| Formula | Case | Functional | Remark | Result |
|---|---|---|---|---|
| Zr dopant on the Al sublattice at the (10-10)-plane 180° domain wall in wurtzite AlN | IDB* (zigzag) domain wall, total defect charge q = +1, one per 185 Å² of wall area | HSE06 on r2SCAN+rVV10 geometries | not checked against measurements; uncorrected for its images' field, which can attract the wall | domain-wall binding energy of the defect (positive = bound) 0.048 eV; absolute energy difference between the two domains 0.000 eV |
| F_O at the 180° (100) domain wall in tetragonal PbTiO3 | epitaxially strained to SrTiO3 (a and b fixed), charge state q = +1, defect at fractional coordinates (0.5, 0, 0.5) of the non-polar parent cell, one defect per 65 Å² of wall | HSE06 on r2SCAN+rVV10 geometries | not checked against measurements; uncorrected for its images' field, which can attract the wall | domain-wall binding energy of the defect (positive = bound) 0.104 eV; absolute energy difference between the two domains 0.001 eV |
| Mg in place of Al paired with O in place of N at the 180° domain wall on (21-30) in wurtzite AlN | an IDB* with a kink every 2½ cells, whose step moves those kinks, charge 0, defect at (0.333, 0.667, 0) and (0.333, 0.667, -0.5) of the non-polar parent's cell, one defect per 82 Å² of wall | r2SCAN on r2SCAN+rVV10 geometries | not checked against measurements | domain-wall binding energy of the defect (positive = bound) 0.077 eV; absolute energy difference between the two domains 0.510 eV |
| Si dopant on the Al sublattice at the (10-10)-plane 180° domain wall in wurtzite AlN | zigzag inversion domain boundary IDB*, +4% biaxial strain in the basal plane, charge state +1, one defect per 94 Å² of wall area | r2SCAN+rVV10 | not checked against measurements; uncorrected for its images' field, which can attract the wall | domain-wall binding energy of the defect (positive = bound) 0.064 eV; absolute energy difference between the two domains 0.000 eV |
| La dopant on the Al sublattice at the (11-20)-plane 180° domain wall in wurtzite AlN | armchair IDB, q = 0, 107 Å² of boundary per defect | HSE06 on r2SCAN+rVV10 geometries | not checked against measurements; a deeper place may be missing | domain-wall binding energy of the defect (positive = bound) 0.048 eV |
| Mg in place of Ga at the 180° domain wall on (21-30) in wurtzite GaN | an IDB* with a kink every 2½ cells, whose step moves those kinks, charge -1, one defect per 87 Å² of wall | r2SCAN on r2SCAN+rVV10 geometries | not checked against measurements; uncorrected for its images' field, which can attract the wall | domain-wall binding energy of the defect (positive = bound) 0.082 eV; absolute energy difference between the two domains 0.000 eV |
| La in place of Hf paired with a vacancy of O at the 180° domain wall on (010) in polar orthorhombic (Pca21) HfO2 | with the tetragonal pattern reversed and the polar layers in register, which is locally Pbca, charge +1, defect at (0, 0, 0) and (-0.25, -0.25, 0.25) of the non-polar parent's cell, 3-fold O site, one defect per 53 Å² of wall | PBEsol on r2SCAN+rVV10 geometries | not checked against measurements; uncorrected for its images' field, which can attract the wall | domain-wall binding energy of the defect (positive = bound) -0.013 eV; absolute energy difference between the two domains 0.000 eV |
| substitutional Zr_Hf defect at the (100) 180° domain wall of Pca2_1 Hf0.5Zr0.5O2 | tetragonal pattern continued through the wall, zero offset of the polar layers, cation order of alternating c planes, one defect (q = 0) per 51 Å² of wall, located at (0, 0, 0) in the cell of the nonpolar parent | r2SCAN+rVV10 | not checked against measurements; the fixed cell favours places midway through a step | domain-wall binding energy of the defect (positive = bound) 0.008 eV |
| a vacancy of N at the 180° domain wall on (10-10) in wurtzite AlN | the zigzag inversion boundary IDB*, charge +3, one defect per 185 Å² of wall | r2SCAN+rVV10 | not checked against measurements; uncorrected for its images' field, which can attract the wall | domain-wall binding energy of the defect (positive = bound) 0.528 eV; absolute energy difference between the two domains 0.000 eV |
| positively charged hydrogen interstitial bound to N at the 180° domain wall on the (10-10) plane of wurtzite AlN | IDB* (zigzag) domain wall, total defect charge q = +1, one per 93 Å² of wall area | r2SCAN+rVV10 | not checked against measurements; the defect partly reverses its neighbours; uncorrected for its images' field, which can attract the wall | domain-wall binding energy of the defect (positive = bound) 0.552 eV; absolute energy difference between the two domains 0.000 eV |
| O vacancy at the 180° domain wall on (010) in polar orthorhombic (Pca2₁) HfO2 | Pbca-like boundary, tetragonal distortion in antiphase, polar layers in registry, net defect charge 0 e, at reduced coordinates (0.25, 0.75, 0.25) of the nonpolar parent phase, 3-fold O site, one defect every 106 Å² of boundary | PBEsol on r2SCAN+rVV10 geometries | not checked against measurements | domain-wall binding energy of the defect (positive = bound) 0.013 eV; absolute energy difference between the two domains 0.001 eV |
| Sc in place of Al at the 180° domain wall on (11-20) in wurtzite AlN | the armchair inversion boundary, charge 0, one defect per 107 Å² of wall | r2SCAN on r2SCAN+rVV10 geometries | not checked against measurements | domain-wall binding energy of the defect (positive = bound) 0.038 eV; absolute energy difference between the two domains 0.000 eV |